[DD-PBE0 on HSE06 geometries] wurtzite GaN [P63mc], Nb on Ga's site, charge +1, spin 1/2, about C1 symmetry, nucleus: Ga with 4 N at 1.93 to 1.96 Å, 3.28 Å from the atom with the most spin, the lower in isotropic coupling's size of 2 such: quadrupole coupling eQVzz/h of ⁶⁹Ga = 10.4 MHz, net spin on the atom (in its Voronoi cell) = 0.010 electrons